compound	space group	case	functional	remark	result
wurtzite AlN	P63mc	Zn on Al's site next to a vacancy of Al, in its lowest form at each charge	DD-r²SCAN	the spin is unsure; not checked against measurements	P_min (q = 0), lowest principal value of the elastic dipole tensor P_ij (P > 0 for expansion) 12.0 eV; intermediate principal elastic dipole component, charge 0 (sign convention: positive = expansive) 13.6 eV; P_1 in the 0 charge state (elastic dipole principal values ordered P_1 ≥ P_2 ≥ P_3, positive for dilatation of the crystal) 13.9 eV
pristine Al(111)	-	ordered monolayer of the phosphonic acid C4H11O3P (R-PO(OH)2 → RPO3H* + ½ H2, R = butyl)	BEEF-vdW on rev-vdW-DF2 geometries	this kind of calculation missed its lab check	packing density with the lowest energy per molecule among 3.63, 4.15 and 4.84 4.15 molecules/nm²
a single Pt adatom on Ru(10-10)	-	-	transition-state theory on r²SCAN+rVV10 with PBEsol's prefactor	this method missed its lab check on barriers; the slab's magnetism may be an artefact	Γ_hop per path in the easiest direction at 25 °C 190000 s⁻¹; Γ_hop per path in the easiest direction at 100 °C 6.3e+06 s⁻¹; Γ_hop per path in the easiest direction at 250 °C 3.5e+08 s⁻¹; Γ_hop per path in the easiest direction at 400 °C 3.3e+09 s⁻¹
bixbyite In2O3	Ia-3	Sn on In's site next to Zn on In's site, charge +1, spin 1/2, on the In site with 6 O at a mean 2.19 Å and the In site with 6 O at a mean 2.19 Å, about C1 symmetry, nucleus: In with 6 O at 2.12 to 2.26 Å, 2.26 Å from the atom with the most spin	HSE	a lower, rearranged state exists; the isotropic part lacks core polarization	isotropic part of the ¹¹⁵In hyperfine interaction -59.4 MHz; anisotropic ¹¹⁵In hyperfine interaction constant b (A∥ = a + 2b) -2.29 MHz
clean (001) face of HfO₂ in the monoclinic phase	-	O atom (in C5HF6O2; bonded to C, and to 2 Hf of the surface) of reacted hexafluoroacetylacetone (enol) (split into C5HF6O2 (on Hf and O) and H (on O)), adsorbed at a surface density of 0.95 × 10¹⁴ per cm²	r²SCAN ΔSCF on r²SCAN+rVV10 geometries	its lab check passed, but had no case like this; the surface is metastable, as it has a lower form; other products may be lower	binding energy E_b of the oxygen 1s level with respect to the vacuum level of the surface without adsorbates (calibrated to one measured line) 537.28 eV; XPS chemical shift of O 1s from the substrate component 1.23 eV; initial-state O 1s chemical shift referenced to the substrate signal 0.62 eV; final-state component of the O 1s CLS (referenced to the substrate line) 0.61 eV
MoP	P-6m2	Mn migration by the vacancy mechanism, on Mo's site, paired with a vacancy of Mo	RPBE on r²SCAN geometries	not checked against measurements; activation energies built on it missed their lab check	activation energy for migration within the (001) plane 3.61 eV; upper bound on the barrier to 3D long-range migration, E_m 4.91 eV; energy of the highest solute–vacancy exchange transition state above the lowest-energy solute–vacancy pair 1.58 eV
amorphous In-Ga-O with In:Ga = 1:2	-	O atom (bonded to 3 Ga; 2.75 Å from the defect) at an O vacancy holding one H (charge -1; as H on metal; the missing O was bonded to 2 In and 1 Ga; nearest metals Ga at 1.6 Å, In at 2.4 Å, In at 2.5 Å, Ga at 3.2 Å and Ga at 3.4 Å)	r²SCAN	such values missed their lab check; a learned potential made the glass; metals trap two of the electrons, and in HSE06 such forms are almost never as stable as charge +1; includes a lasting rearrangement of the glass	¹⁷O QCC (C_Q) 5.69 MHz; asymmetry parameter of the nuclear quadrupole interaction 0.18
H-covered Ge(110)	-	reaction H* + H* → H2(g) (recombinative desorption) at two top atoms that face each other across a trough (Ge-H and Sn-H), 1.36 nm² cell	transition-state theory on rev-vdW-DF2//r²SCAN+rVV10	r2SCAN+rVV10 missed its lab check on barriers	log k (base 10, s⁻¹), 300 °C 6.1; log k (base 10, s⁻¹), 400 °C 7.4; log k (base 10, s⁻¹), 500 °C 8.3
diamond cubic silicon	Fd3̄m	Au at a substitutional site neighboring interstitial vanadium, charge 0, spin 1, about C3v symmetry, nucleus: Si with 4 Si at 2.33 to 2.36 Å, 4.79 Å from the atom with the most spin, mean of 3 alike	PBEsol on HSE06 geometries	-	Voronoi spin population of the atom 0.017 electrons
elementary step CH₃CH(CH₃)OH* → CH₃C(CH₃)OH* + H* on PF₃-covered Mo(110) with 3.6 preadsorbed PF₃ per nm²	-	1.12 nm² surface supercell	harmonic transition-state theory on rev-vdW-DF2	this method missed its lab check on clean surfaces' barriers; may be too fast, as any rise to the separated fragments isn't counted	log10 of the forward rate constant in s⁻¹ at 200 °C 3.7; log10 of the forward rate constant in s⁻¹ at 300 °C 5.2; log10 of the forward rate constant in s⁻¹ at 400 °C 6.2
SnS-type monolayer SnGeSe₂ with Ge and Se in the upper half and Sn and Se in the lower half	-	in a form that is relaxed from a start with the two planes slid opposite ways, and the metals close together between the chalcogens, on the polar form's lattice	r²SCAN	not checked against measurements	energy relative to the polar phase 1.26 meV per 4-atom cell
Ge adatom on Pt(100)	-	-	transition-state theory on PBEsol with r²SCAN+rVV10's prefactor	the same calculation in r2SCAN+rVV10 missed its lab check on barriers	Γ_hop per path in the easiest direction at 25 °C 1.2e-05 s⁻¹; Γ_hop per path in the easiest direction at 100 °C 0.039 s⁻¹; Γ_hop per path in the easiest direction at 250 °C 420 s⁻¹; Γ_hop per path in the easiest direction at 400 °C 71000 s⁻¹
monoclinic HfO2(001) between Ti3AlC(001) electrodes	-	Al atom (bonded to 1 O at 1.86 Å and 7 Ti at 2.79 to 3.07 Å; bonded to the added O; in the electrode's outer plane) at interstitial O (1.9 Å into the monoclinic HfO2(001) from the electrode's outer plane) in a stack	PBEsol ΔSCF on r²SCAN geometries	atoms' shifts narrowly missed their lab check; one small model of the interface; the stack's own moments are left out	Fermi-level-referenced Al 2p binding energy (calibrated with one measured line) 73.13 eV
rutile SnO2	P42/mnm	N on O's site next to Sb on Sn's site, charge +1, spin 1/2, about Cs symmetry	HSE	-	net spin magnetization summed over all N sites 0.93 electrons; net spin magnetization summed over all O sites 0.09 electrons; net spin magnetization summed over all Sb sites -0.01 electrons; net spin magnetization summed over all Sn sites -0.01 electrons
Si(OEt)4 adsorbed on α-cristobalite SiO2(101) with 4.9 F per nm²	-	adsorbed without dissociation, 0.61/nm²	ωB97M-V//r²SCAN+rVV10	not checked against measurements	adsorbate binding energy E_b (more negative = stronger binding) -0.77 eV
third intermediate in the aqueous cleavage of the Ge-O bond of Ge(OH)F2-OSiH3 (a cluster model of SiGe's oxide) by OH⁻	-	3 further explicit waters, etchant at 1 mol/L, associative path; at this point: adduct	B3LYP-D4/C-PCM	-	Ge-O bond distance (bond to the leaving group) 1.846 Å
P-doped ZnSe (F-43m, 6.9×10²⁰ cm⁻³, 3.12% of Se sites substituted)	-	neutral dopants in a periodic supercell, undoped r2SCAN lattice parameters, without SOC	HSE06 on r²SCAN geometries	not checked against measurements	depth of the Fermi level below the VBM 0.127 eV; energy difference between the conduction band edge and the Fermi level (E_c − E_F) 2.432 eV
beta-Ga2O3	C2/m	Be on Ga's site next to Ti on Ga's site, charge +1, spin 1/2, on the Ga site with 4 O at a mean 1.84 Å and the Ga site with 6 O at a mean 2.00 Å, about Cs symmetry, nucleus: Ga with 6 O at 1.91 to 2.10 Å, 2.1 Å from the atom with the most spin, mean of 2 alike	HSE	-	⁶⁹Ga nuclear quadrupole coupling eQV_zz/h 20.7 MHz; nuclear quadrupole coupling asymmetry η 0.18; Voronoi spin population of the atom -0.006 electrons; s-orbital spin population in the atom's PAW sphere -0.003 electrons; atomic p spin population ρ_p (PAW sphere) -0.006 electrons; d-projected spin magnetization within the atom's PAW sphere -0.001 electrons
the aqueous oxidation of the Si-Si bond of SiH2(NH2)-SiH3 (a cluster model of silicon-rich nitride) by H2O2	-	3 further explicit waters, etchant at 1 mol/L, multistep oxidation	r²SCAN-D4/SMD//B3LYP-D4	this method missed its lab check; the change with temperature is unreliable; probably overstates the barrier, as another protonated group would leave first	decadic logarithm of the Eyring–Polanyi rate per bond in s⁻¹ at 80 °C with etchant at 1 mol dm⁻³ 3.5
amorphous In-Zn-O with In:Zn = 1:3	-	O atom (neighbours Zn at 1.94 Å (which has 4 O), Zn at 1.96 Å (4 O), Zn at 2.01 Å (4 O), Zn at 2.01 Å (3 O); 2.4 Å from the defect) at an O vacancy (charge 0; the missing O was bonded to 2 In and 1 Zn; nearest metals Zn at 1.2 Å, In at 1.9 Å, In at 2.1 Å, Zn at 3.2 Å and Zn at 3.4 Å)	r²SCAN	not checked against measurements; a learned potential made the glass; with the core hole its sign may differ	initial-state ΔBE(O 1s) vs. the O mean in the defect-free film 0.33 eV; defect-induced initial-state shift in the O 1s binding energy of the same atom 0.43 eV
OH-terminated m-ZrO₂(1̄11) (4.5 bridging OH nm⁻²)	-	surface Zr atom (bonded to 6 O, and to N of the adsorbate; 1.6 Å below the adsorbate-free surface's top heavy atom) beside intact adsorbed NH3, adsorbed at a surface density of 0.75 × 10¹⁴ per cm²	r²SCAN ΔSCF on r²SCAN+rVV10 geometries	its lab check passed, but had no case like this; its calibration, in a metal, may not carry over; a bond of the surface opens; less sure for a transition metal in a compound	binding energy E_b of the zirconium 3d5/2 level with respect to the vacuum level of the surface without adsorbates (calibrated to one measured line) 185.78 eV
Mo₃Al	Pm3̄n	Si_{Mo} defect, chemical-potential range limited by precipitation of the pure elements or by vacancies forming spontaneously, without other compounds as competing phases	PBEsol on r²SCAN geometries	not checked against measurements	Si impurity formation energy in the Mo-rich limit, referenced to bulk Si 0.88 eV; Si impurity formation energy in the Al-rich limit, referenced to bulk Si 0.56 eV
amorphous Ga-Zn-O with Ga:Zn = 2:1	-	Ga atom (bonded to 4 O; 3.62 Å from the defect) at an O vacancy (charge 0; the missing O was bonded to 2 Ga and 1 Zn; nearest metals Ga at 1.5 Å, Ga at 1.7 Å, Zn at 2.6 Å, Zn at 3.2 Å and Ga at 3.6 Å)	LAK on r²SCAN geometries	such values missed their lab check; a learned potential made the glass	quadrupole interaction constant C_Q of the ⁷¹Ga nucleus -6.7 MHz
MgZnO2 (Pmc21) with Nb on 6.25% of the Zn sites (1.3×10²¹ cm⁻³)	-	ordered alloy, periodic array of neutral dopants, at the undoped r2SCAN lattice, no spin-orbit coupling	LAK on r²SCAN geometries	not checked against measurements	total spin moment per impurity 2.02 Bohr magnetons; Nb local moment 1.51 Bohr magnetons; magnetic moment on the neighbours of Nb 0.13 Bohr magnetons
tetragonal (P42/nmc) ZrO2 with Y on 6.25% of the cation sites and V on 6.25% of the cation sites	-	stress-free, one quasi-random Zr28Y2V2O64 cell	r²SCAN+rVV10	not checked against measurements	minimum pseudocubic lattice parameter 5.089 Å; intermediate axis length of the pseudocubic unit cell 5.118 Å; maximum pseudocubic lattice parameter 5.196 Å
amorphous In-Ga-O with In:Ga = 1:1	-	O atom (bonded to 2 In and 1 Ga; to 2 In and 2 Ga without the defect; 2.87 Å from the defect) at an O vacancy holding one H (charge -1; as H on metal; the missing O was bonded to 4 In; nearest metals In at 2.0 Å, In at 2.1 Å, In at 2.3 Å, In at 2.4 Å and In at 3.8 Å)	LAK on r²SCAN geometries	such values missed their lab check; a learned potential made the glass; it may ionize in a larger cell; metals trap two of the electrons, and in HSE06 such forms are almost never as stable as charge +1	¹⁷O QCC (C_Q) 2.48 MHz
niobium disilicide (NbSi₂)	P6₂22	vacancy-assisted Ag migration, substitutional on the Nb site, paired with a Nb vacancy, chemical potentials limited by the elemental phases or spontaneous vacancy formation, competing compounds neglected	optB86b-vdW on r²SCAN geometries	the same calculation in r2SCAN missed its lab check; an upper bound; diffusion in real samples may be far faster	activation energy of diffusion with equilibrium vacancies, Nb-rich 8.10 eV; activation energy of diffusion with equilibrium vacancies, Si-rich 6.51 eV
organosilicate glass (SiCOH) with CH2 as a quarter of its bridges (modelled as Si32C16O48H32)	-	reaction Si-C + H2S → Si-SH + H-C of one molecule with one Si-C bond, at one 1.9 Å bond picked for a low product, with the attacked Si bonded to 1 O and 3 C, and the leaving C to 2 H and 2 Si at angles of 108°, 109° and 117° to the bond	rev-vdW-DF2 on r²SCAN+rVV10 geometries	not checked against measurements; the glass is a bond-switching model	pre-reactive complex energy relative to the separated reactants (free molecule and empty glass) -0.01 eV
bare InP (110) substrate	-	F atom (bonded to P of the surface) of reacted SF6 (split into F3S (with no bond to the surface), 2 × F (on In) and F (on P)), adsorbed at a surface density of 0.68 × 10¹⁴ per cm²	r²SCAN ΔSCF on r²SCAN+rVV10 geometries	not checked against measurements; other products may be lower	F 1s BE shift (reference: F attached to S in SF₆ vapor) -4.06 eV; F 1s binding-energy shift excluding final-state relaxation, relative to F bound to S in gaseous SF₆ -1.11 eV; final-state contribution to the F 1s core-level shift relative to F bonded to S in gas-phase SF₆ -2.95 eV
ditungsten nitride (W₂N)	I4₁/amd	Bi_{N} defect	PBEsol on r²SCAN geometries	not checked against measurements; the host's order may not be its lowest	solution energy of Bi relative to bulk Bi and N₂ 12.02 eV
a bilayer of GaSe-type GaInS2 (S-Ga-In-S from the bottom) on PtSe2 in AbC AbbA stacking	-	sites lettered from the bottom, anions in capitals, strained to a common lattice	optB86b-vdW	not checked against measurements	electrostatic potential jump from the vacuum below to the vacuum above -241.0 mV; interlayer shear mode (SM) frequency for rigid layers 18.2 cm-1; layer-breathing mode (LBM) frequency for rigid layers 23.9 cm-1
reaction Si2Cl6* → 2 SiCl3* on Co/Si-terminated CoSi(100) precovered with 1.9 (Cp) per nm²	-	1.56 nm² surface supercell	rev-vdW-DF2	this method missed its lab check on clean surfaces' barriers; the barrier may be far too high, as the path may not begin at the reactant's lowest pose	intrinsic activation energy of the surface step, from the adsorbed reactant 1.43 eV; apparent activation barrier, referenced to the gas-phase reactant -0.49 eV